First-principles data

r2SCAN+rVV10 run on Mg2GaSbN4 (space group Pmn21), Co-on-Ga substitution, 1-in-4 replacement finished: total magnetic moment per cell = 4 μB, largest local spin magnetic moment μ_spin = 2.733 μB